Crystal	Case	Theory	Remark	Result
F on O's site in amorphous In-Ga-Zn oxide (In:Ga:Zn = 1:2:1)	at an O site originally bonded to Ga at 1.88 Å, Ga at 1.93 Å, Ga at 1.98 Å	HSE06 (relaxed in HSE06)	a learned potential made the glass; not checked against measurements; one site in one model	reaction energy for filling the oxygen vacancy with ½F₂ (charge state 0 → +1, Fermi level at the CBM, negative if favorable) -4.74 eV; reaction energy for filling the oxygen vacancy with ½F₂ (charge state +2 → +1, Fermi level at the CBM, negative if favorable) -4.31 eV
F on O's site in amorphous In-Zn oxide (In:Zn = 1:3)	at an O site originally bonded to Zn at 1.99 Å, Zn at 2.02 Å, In at 2.13 Å, In at 2.30 Å	HISS	a learned potential made the glass; not checked against measurements; one site in one model	reaction energy for filling the oxygen vacancy with ½F₂ (charge state 0 → +1, Fermi level at the CBM, negative if favorable) -4.09 eV; reaction energy for filling the oxygen vacancy with ½F₂ (charge state +2 → +1, Fermi level at the CBM, negative if favorable) -4.33 eV
substitutional fluorine impurity (F_O) in an amorphous oxide of In and Zn in the atomic ratio 1:2	at an O site originally bonded to Zn at 1.95 Å, In at 2.15 Å, In at 2.23 Å, Zn at 2.46 Å, In at 2.48 Å	HSE06 hybrid DFT	a learned potential made the glass; not checked against measurements; one site in one model	reaction energy for filling the oxygen vacancy with ½F₂ (charge state 0 → +1, Fermi level at the CBM, negative if favorable) -4.90 eV; reaction energy for filling the oxygen vacancy with ½F₂ (charge state +2 → +1, Fermi level at the CBM, negative if favorable) -3.19 eV
substitutional fluorine impurity (F_O) in amorphous In-Ga-Zn-O of composition In:Ga:Zn = 3:2:1	at an O site originally bonded to Ga at 1.87 Å, Zn at 2.04 Å, Zn at 2.09 Å, In at 2.10 Å	r2SCAN meta-GGA	a learned potential made the glass; not checked against measurements; one site in one model	reaction energy for filling the oxygen vacancy with ½F₂ (charge state 0 → +1, Fermi level at the CBM, negative if favorable) -4.78 eV; reaction energy for filling the oxygen vacancy with ½F₂ (charge state +2 → +1, Fermi level at the CBM, negative if favorable) -4.37 eV
fluorine incorporated in place of oxygen in the amorphous InGaZnO₄ network	at an O site originally bonded to In at 2.05 Å, In at 2.06 Å, In at 2.12 Å	HSE06 hybrid DFT	a learned potential made the glass; not checked against measurements; one site in one model	reaction energy for filling the oxygen vacancy with ½F₂ (charge state 0 → +1, Fermi level at the CBM, negative if favorable) -3.99 eV; reaction energy for filling the oxygen vacancy with ½F₂ (charge state +2 → +1, Fermi level at the CBM, negative if favorable) -3.87 eV
substitutional chlorine impurity (Cl_O) in an amorphous oxide of In and Zn in the atomic ratio 1:5	at an O site originally bonded to Zn at 1.98 Å, Zn at 2.01 Å, In at 2.16 Å, In at 2.23 Å	HISS	a learned potential made the glass; not checked against measurements; one site in one model	reaction energy for filling the oxygen vacancy with ½Cl₂ (charge state 0 → +1, Fermi level at the CBM, negative if favorable) -2.51 eV; reaction energy for filling the oxygen vacancy with ½Cl₂ (charge state +2 → +1, Fermi level at the CBM, negative if favorable) -3.22 eV
N on O's site in amorphous Ga-Zn oxide (Ga:Zn = 2:1)	at an O site originally bonded to Ga at 1.84 Å, Ga at 1.88 Å, Zn at 1.96 Å	HSE06 hybrid DFT	a learned potential made the glass; not checked against measurements, and a related check on crystals missed; one site in one model	reaction energy for filling the oxygen vacancy with ½N₂ (charge state 0 → -1, Fermi level at the CBM, negative if favorable) -0.72 eV; reaction energy for filling the oxygen vacancy with ½N₂ (charge state +2 → -1, Fermi level at the CBM, negative if favorable) -1.89 eV
substitutional chlorine impurity (Cl_O) in amorphous In-Ga-Zn-O of composition In:Ga:Zn = 5:1:3	mean over sites	HSE06 (relaxed in HSE06)	a learned potential made the glass; not checked against measurements; the sites that gave a value needn't be typical	reaction energy for filling the oxygen vacancy with ½Cl₂ (charge state 0 → +1, Fermi level at the CBM, negative if favorable) -1.35 eV; reaction energy for filling the oxygen vacancy with ½Cl₂ (charge state +2 → +1, Fermi level at the CBM, negative if favorable) -0.94 eV
Cl on O's site in amorphous In-Ga-Zn oxide (In:Ga:Zn = 4:2:3)	at an O site originally bonded to Ga at 1.89 Å, Ga at 1.92 Å, In at 2.29 Å, In at 2.30 Å	DD-PBE0	a learned potential made the glass; not checked against measurements; one site in one model	reaction energy for filling the oxygen vacancy with ½Cl₂ (charge state 0 → +1, Fermi level at the CBM, negative if favorable) -1.37 eV; reaction energy for filling the oxygen vacancy with ½Cl₂ (charge state +2 → +1, Fermi level at the CBM, negative if favorable) -1.13 eV
substitutional fluorine impurity (F_O) in amorphous In-Ga-Zn-O of composition In:Ga:Zn = 2:1:3	mean over sites	DD-PBE0	a learned potential made the glass; not checked against measurements	reaction energy for filling the oxygen vacancy with ½F₂ (charge state 0 → +1, Fermi level at the CBM, negative if favorable) -4.14 eV
substitutional chlorine impurity (Cl_O) in amorphous In-Ga-Zn-O of composition In:Ga:Zn = 2:1:1	at an O site originally bonded to Ga at 1.83 Å, Ga at 1.84 Å, Zn at 2.03 Å	HSE06 (relaxed in HSE06)	a learned potential made the glass; not checked against measurements; one site in one model	reaction energy for filling the oxygen vacancy with ½Cl₂ (charge state 0 → +1, Fermi level at the CBM, negative if favorable) -1.46 eV; reaction energy for filling the oxygen vacancy with ½Cl₂ (charge state +2 → +1, Fermi level at the CBM, negative if favorable) -0.72 eV
N on O's site in amorphous Ga2O3	at an O site originally bonded to Ga at 1.82 Å, Ga at 1.91 Å, Ga at 1.95 Å	HISS	a learned potential made the glass; not checked against measurements, and a related check on crystals missed; one site in one model	reaction energy for filling the oxygen vacancy with ½N₂ (charge state 0 → -1, Fermi level at the CBM, negative if favorable) -0.88 eV; reaction energy for filling the oxygen vacancy with ½N₂ (charge state +2 → -1, Fermi level at the CBM, negative if favorable) -2.82 eV
substitutional nitrogen impurity (N_O) in an amorphous oxide of In and Zn in the atomic ratio 5:1	at an O site originally bonded to In at 2.04 Å, In at 2.11 Å, In at 2.15 Å	HSE06 (relaxed in HSE06)	a learned potential made the glass; not checked against measurements, and a related check on crystals missed; one site in one model	reaction energy for filling the oxygen vacancy with ½N₂ (charge state 0 → -1, Fermi level at the CBM, negative if favorable) 1.18 eV; reaction energy for filling the oxygen vacancy with ½N₂ (charge state +2 → -1, Fermi level at the CBM, negative if favorable) 1.68 eV
N on O's site in amorphous In-Ga-Zn oxide (In:Ga:Zn = 1:1:2)	at an O site originally bonded to Ga at 1.84 Å, Ga at 1.88 Å, Zn at 1.97 Å	HSE06 hybrid DFT	a learned potential made the glass; not checked against measurements, and a related check on crystals missed; one site in one model	reaction energy for filling the oxygen vacancy with ½N₂ (charge state 0 → -1, Fermi level at the CBM, negative if favorable) -0.24 eV; reaction energy for filling the oxygen vacancy with ½N₂ (charge state +2 → -1, Fermi level at the CBM, negative if favorable) 0.51 eV
substitutional nitrogen impurity (N_O) in amorphous In-Ga-Zn-O of composition In:Ga:Zn = 1:3:2	at an O site originally bonded to Ga at 1.84 Å, Ga at 1.85 Å, Zn at 1.99 Å	r2SCAN meta-GGA	a learned potential made the glass; not checked against measurements, and a related check on crystals missed; one site in one model	reaction energy for filling the oxygen vacancy with ½N₂ (charge state 0 → -1, Fermi level at the CBM, negative if favorable) -0.02 eV; reaction energy for filling the oxygen vacancy with ½N₂ (charge state +2 → -1, Fermi level at the CBM, negative if favorable) -0.32 eV
F on O's site in amorphous In-Ga oxide (In:Ga = 1:1)	at an O site originally bonded to Ga at 1.89 Å, Ga at 1.92 Å, In at 2.16 Å, Ga at 2.20 Å	DD-PBE0	a learned potential made the glass; not checked against measurements; one site in one model	reaction energy for filling the oxygen vacancy with ½F₂ (charge state 0 → +1, Fermi level at the CBM, negative if favorable) -3.88 eV; reaction energy for filling the oxygen vacancy with ½F₂ (charge state +2 → +1, Fermi level at the CBM, negative if favorable) -4.44 eV
substitutional nitrogen impurity (N_O) in an amorphous oxide of Ga and Zn in the atomic ratio 5:1	at an O site originally bonded to Ga at 1.81 Å, Ga at 1.87 Å, Ga at 1.96 Å	r2SCAN meta-GGA	a learned potential made the glass; not checked against measurements, and a related check on crystals missed; one site in one model	reaction energy for filling the oxygen vacancy with ½N₂ (charge state 0 → -1, Fermi level at the CBM, negative if favorable) -0.26 eV; reaction energy for filling the oxygen vacancy with ½N₂ (charge state +2 → -1, Fermi level at the CBM, negative if favorable) -1.43 eV
substitutional nitrogen impurity (N_O) in amorphous In-Ga-Zn-O of composition In:Ga:Zn = 3:1:1	at an O site originally bonded to In at 2.10 Å, In at 2.18 Å, In at 2.23 Å, In at 2.40 Å	HISS	a learned potential made the glass; not checked against measurements, and a related check on crystals missed; one site in one model	reaction energy for filling the oxygen vacancy with ½N₂ (charge state 0 → -1, Fermi level at the CBM, negative if favorable) -0.58 eV; reaction energy for filling the oxygen vacancy with ½N₂ (charge state +2 → -1, Fermi level at the CBM, negative if favorable) -0.77 eV
substitutional fluorine impurity (F_O) in an amorphous oxide of Ga and Zn in the atomic ratio 1:1	at an O site originally bonded to Ga at 1.79 Å, Zn at 1.90 Å, Zn at 1.95 Å	HISS	a learned potential made the glass; not checked against measurements; one site in one model	reaction energy for filling the oxygen vacancy with ½F₂ (charge state 0 → +1, Fermi level at the CBM, negative if favorable) -3.89 eV; reaction energy for filling the oxygen vacancy with ½F₂ (charge state +2 → +1, Fermi level at the CBM, negative if favorable) -6.37 eV
substitutional chlorine impurity (Cl_O) in an amorphous oxide of In and Ga in the atomic ratio 1:2	at an O site originally bonded to Ga at 1.87 Å, Ga at 1.88 Å, Ga at 2.04 Å	HSE06 (relaxed in HSE06)	a learned potential made the glass; not checked against measurements; one site in one model	reaction energy for filling the oxygen vacancy with ½Cl₂ (charge state 0 → +1, Fermi level at the CBM, negative if favorable) -1.79 eV; reaction energy for filling the oxygen vacancy with ½Cl₂ (charge state +2 → +1, Fermi level at the CBM, negative if favorable) -1.56 eV
substitutional nitrogen impurity (N_O) in an amorphous oxide of In and Ga in the atomic ratio 2:1	at an O site originally bonded to Ga at 1.92 Å, Ga at 1.93 Å, In at 2.12 Å, In at 2.17 Å	HSE06 (relaxed in HSE06)	a learned potential made the glass; not checked against measurements, and a related check on crystals missed; one site in one model	reaction energy for filling the oxygen vacancy with ½N₂ (charge state 0 → -1, Fermi level at the CBM, negative if favorable) -0.19 eV; reaction energy for filling the oxygen vacancy with ½N₂ (charge state +2 → -1, Fermi level at the CBM, negative if favorable) 0.23 eV
N on O's site in amorphous In-Zn oxide (In:Zn = 1:1)	at an O site originally bonded to Zn at 1.95 Å, In at 2.05 Å, In at 2.11 Å	HISS	a learned potential made the glass; not checked against measurements, and a related check on crystals missed; one site in one model	reaction energy for filling the oxygen vacancy with ½N₂ (charge state 0 → -1, Fermi level at the CBM, negative if favorable) 0.52 eV; reaction energy for filling the oxygen vacancy with ½N₂ (charge state +2 → -1, Fermi level at the CBM, negative if favorable) -0.06 eV
substitutional fluorine impurity (F_O) in an amorphous oxide of In and Ga in the atomic ratio 1:5	at an O site originally bonded to Ga at 1.85 Å, Ga at 1.85 Å, Ga at 1.89 Å	HSE06 (relaxed in HSE06)	a learned potential made the glass; not checked against measurements; one site in one model	reaction energy for filling the oxygen vacancy with ½F₂ (charge state 0 → +1, Fermi level at the CBM, negative if favorable) -4.01 eV; reaction energy for filling the oxygen vacancy with ½F₂ (charge state +2 → +1, Fermi level at the CBM, negative if favorable) -4.78 eV
substitutional fluorine impurity (F_O) in an amorphous oxide of In and Ga in the atomic ratio 3:1	at an O site originally bonded to Ga at 1.82 Å, In at 2.23 Å, In at 2.24 Å	HSE06 (relaxed in HSE06)	a learned potential made the glass; not checked against measurements; one site in one model	reaction energy for filling the oxygen vacancy with ½F₂ (charge state 0 → +1, Fermi level at the CBM, negative if favorable) -4.47 eV; reaction energy for filling the oxygen vacancy with ½F₂ (charge state +2 → +1, Fermi level at the CBM, negative if favorable) -4.64 eV
substitutional nitrogen impurity (N_O) in an amorphous oxide of Ga and Zn in the atomic ratio 1:2	at an O site originally bonded to Ga at 1.92 Å, Zn at 1.96 Å, Zn at 1.99 Å, Zn at 2.09 Å	HSE06 (relaxed in HSE06)	a learned potential made the glass; not checked against measurements, and a related check on crystals missed; one site in one model	reaction energy for filling the oxygen vacancy with ½N₂ (charge state 0 → -1, Fermi level at the CBM, negative if favorable) 0.08 eV; reaction energy for filling the oxygen vacancy with ½N₂ (charge state +2 → -1, Fermi level at the CBM, negative if favorable) -0.68 eV
substitutional fluorine impurity (F_O) in amorphous In-Ga-Zn-O of composition In:Ga:Zn = 2:1:2	at an O site originally bonded to Zn at 2.01 Å, In at 2.08 Å, In at 2.19 Å, In at 2.24 Å	DD-PBE0	a learned potential made the glass; not checked against measurements; one site in one model	reaction energy for filling the oxygen vacancy with ½F₂ (charge state 0 → +1, Fermi level at the CBM, negative if favorable) -3.70 eV; reaction energy for filling the oxygen vacancy with ½F₂ (charge state +2 → +1, Fermi level at the CBM, negative if favorable) -5.73 eV
substitutional fluorine impurity (F_O) in amorphous In-Ga-Zn-O of composition In:Ga:Zn = 1:4:1	at an O site originally bonded to Ga at 1.91 Å, Zn at 1.92 Å, In at 2.44 Å	HISS	a learned potential made the glass; not checked against measurements; one site in one model	reaction energy for filling the oxygen vacancy with ½F₂ (charge state 0 → +1, Fermi level at the CBM, negative if favorable) -4.87 eV; reaction energy for filling the oxygen vacancy with ½F₂ (charge state +2 → +1, Fermi level at the CBM, negative if favorable) -5.12 eV
substitutional nitrogen impurity (N_O) in amorphous In-Ga-Zn-O of composition In:Ga:Zn = 5:1:6	at an O site originally bonded to Zn at 1.91 Å, Zn at 1.93 Å, Zn at 1.94 Å, Zn at 1.98 Å	HSE06 (relaxed in HSE06)	a learned potential made the glass; not checked against measurements, and a related check on crystals missed; one site in one model	reaction energy for filling the oxygen vacancy with ½N₂ (charge state 0 → -1, Fermi level at the CBM, negative if favorable) 0.80 eV; reaction energy for filling the oxygen vacancy with ½N₂ (charge state +2 → -1, Fermi level at the CBM, negative if favorable) 0.56 eV